Computed values

## ordered In0.8Ga0.2Sb [Imm2, No. 44]
PW91 results
remark: doubtful: it includes the strain energy of another functional's geometry
enthalpy of formation: -0.12 eV per atom